DFT results

## bare (110)-oriented molybdenum surface, surface Mo atom (bonded to H and 10 Mo, and to N of the adsorbate; 0.1 Å above the adsorbate-free surface's top heavy atom) beside the adsorbed product of the step N2H4 → NHNH2* + H* (N2H4 dissociates at a bond to H), coverage 0.89 × 10¹⁴ cm⁻²
r²SCAN+rVV10 results
remark: the product may have lower forms
interatomic distance between bonded Mo and H atoms: 1.93 Å
min. Mo-Mo bond distance: 2.69 Å
longest Mo–Mo bond: 3.16 Å
length of the Mo-N bond to the adsorbed species: 2.21 Å